Computed values

- bare tetragonal W2N(001), of the β-Mo2N type, reaction H2 → H* + H* (on the surface's metal atoms), 1.46 nm² cell, gas at 10 Pa: transition-state theory on optB88-vdW//r2SCAN+rVV10 (remark: r2SCAN+rVV10 missed its lab check on barriers; its electronic state is in doubt; the slab has a lower form) lg(k_rev/s⁻¹), T = 250 °C 8.1, log10 of the reaction probability per impingement at T = 250 °C 0.0
- clean (110) facet of Mo, reaction MoO2Cl2 → MoO2Cl2* (between the inhibitors) at a full inhibitor layer of trimethoxy(propyl)silane (bound by Si(nPr)(OMe)3 → SiC5H13O2* + CH2O* + ½ H2; 2.0 per nm²), 1.54 nm² cell, gas at 10 Pa: transition-state theory on rev-vdW-DF2//r2SCAN+rVV10 (remark: not checked against measurements; from a constrained structure, not a true saddle; the top may be a constrained point on the way into the layer; with estimated vibrations) lg(k_rev/s⁻¹), T = 400 °C -7.8, log10 of the reaction probability per impingement at T = 400 °C -0.5
- clean (110) facet of W, reaction Mo(NMe2)4 → Mo(NMe2)3* + NMe2* (Mo(NMe2)4 = tetrakis(dimethylamido)molybdenum), 1.13 nm² cell, gas at 10 Pa: transition-state theory on r2SCAN+rVV10 (remark: this method missed its lab check on sticking probabilities; a higher saddle may lie on the way; a lower, reacted state exists; other bonds change too) lg(k_rev/s⁻¹), T = 250 °C 3.6, log10 of the reaction probability per impingement at T = 250 °C 0.0
- amorphous Al2O3 with 7.2 OH per 100 Å² of surface, reaction O-H* + Si(nPr)Cl3 → O-Si(nPr)Cl2* + HCl (Si(nPr)Cl3 = trichloro(propyl)silane), 1.11 nm² cell, gas at 10 Pa: transition-state theory on HSE06-D3(BJ)//r2SCAN+rVV10 (remark: r2SCAN+rVV10 missed its lab check on sticking probabilities; one patch of a glass that a learned potential made; other bonds change too; the slab has a lower form) lg(k_rev/s⁻¹), T = 250 °C 4.4, log10 of the reaction probability per impingement at T = 250 °C 0.0
- amorphous HfO2 with 6.7 OH per 100 Å² of surface, reaction O-H* + MoCl5 → O-MoCl4* + HCl at a full inhibitor layer of butylphosphonic acid (bound by BuPO3H2 + OH* → PC4H10O3* + H2O; 3.3 per nm²), less one molecule per cell,, 1.19 nm² cell, gas at 10 Pa: transition-state theory on HSE06-D3(BJ)//r2SCAN+rVV10 (remark: not checked against measurements; a product has no bond to the surface, and might desorb; from a constrained structure, not a true saddle; one patch of a glass that a learned potential made; with estimated vibrations) lg(k_rev/s⁻¹), T = 400 °C 5.7
- amorphous Si3N4 with 4.3 NH2 and 4.3 NH per nm², reaction N-H* + Ru(EtCp)2 → N-Ru(EtCp)* + EtCpH (Ru(EtCp)2 = bis(ethylcyclopentadienyl)ruthenium) at a full inhibitor layer of HCOOH (bound by HCOOH + NH2* → CHO2* + NH3; 4.3 per nm²), less one molecule per cell,, 1.16 nm² cell, gas at 10 Pa: transition-state theory on r2SCAN+rVV10 (remark: not checked against measurements; an unconfirmed saddle; its edge-sharing tetrahedra may be unusually reactive; one patch of a glass that a learned potential made; the slab has a lower form; with estimated vibrations) lg(k_rev/s⁻¹), T = 250 °C 3.9, log10 of the reaction probability per impingement at T = 250 °C -23.7
- amorphous SiO2 with 4.1 OH per 100 Å² of surface, reaction O-H* + RuO4 → O-RuO3(OH)* at a full inhibitor layer of CF3COOH (bound by CF3COOH + OH* → C2O2F3* + H2O; 3.4 per nm²), less one molecule per cell,, 1.45 nm² cell, gas at 10 Pa: transition-state theory on ωB97M-V//r2SCAN+rVV10 (remark: not checked against measurements; its electronic state is in doubt; one patch of a glass that a learned potential made; the slab has a lower form; with estimated vibrations) lg(k_rev/s⁻¹), T = 250 °C 10.7
- clean (0001) facet of Ru, reaction Ru(chd)(CO)3 → Ru(chd)(CO)2* + CO* (Ru(chd)(CO)3 = tricarbonyl(1,3-cyclohexadiene)ruthenium) at a full inhibitor layer of butanal (bound by butanal → C4H7O* + ½ H2; 3.8 per nm²), 1.57 nm² cell, gas at 10 Pa: transition-state theory on r2SCAN+rVV10 (remark: not checked against measurements; a product has no bond to the surface, and might desorb; an unconfirmed saddle; with estimated vibrations) lg(k_rev/s⁻¹), T = 250 °C -2.5
- clean (111) facet of Cu, reaction RuO4 → RuO3* + O* at a full inhibitor layer of butanethiol (bound by BuSH → C4H9S* + ½ H2; 6.1 per nm²), 1.48 nm² cell, gas at 10 Pa: transition-state theory on optB88-vdW//r2SCAN+rVV10 (remark: not checked against measurements; from a constrained structure, not a true saddle; includes a rearrangement of the surface; the inhibitors move aside, over an unknown barrier; the top may be a constrained point on the way into the layer; with estimated vibrations) lg(k_rev/s⁻¹), T = 250 °C -5.8, log10 of the reaction probability per impingement at T = 250 °C -8.9
- pristine (100) surface of TiN, reaction Ru(chd)(CO)3 → Ru(chd)(CO)2* + CO* (Ru(chd)(CO)3 = tricarbonyl(1,3-cyclohexadiene)ruthenium) at a full inhibitor layer of acetic acid (bound by AcOH → C2H3O2* + ½ H2; 5.6 per nm²), less one molecule per cell,, 1.78 nm² cell, gas at 10 Pa: transition-state theory on optB88-vdW//r2SCAN+rVV10 (remark: not checked against measurements; from a constrained structure, not a true saddle; its electronic state is in doubt; with estimated vibrations) lg(k_rev/s⁻¹), T = 250 °C 7.4
- clean (0001) facet of Co, reaction Hf(NO3)4 → HfN4O12* (with its ring open), 0.84 nm² cell, gas at 10 Pa: transition-state theory on rev-vdW-DF2//r2SCAN+rVV10 (remark: this method missed its lab check on sticking probabilities; a lower path may exist; a lower, reacted state exists) lg(k_rev/s⁻¹), T = 250 °C -6.3, log10 of the reaction probability per impingement at T = 250 °C 0.0